Simulation summary

LaAgSeTe (space group P2₁/c), neutral Se antisite on the Te site, 32-atom cell, from the pure elements / r²SCAN-L (remark: doubtful: it includes the strain energy of another functional's geometry) / E_form: -0.33 eV
chromium tetraboride (space group Immm), O at the B position, 1 in 24 / r2SCAN / substitution energy: 1.46 eV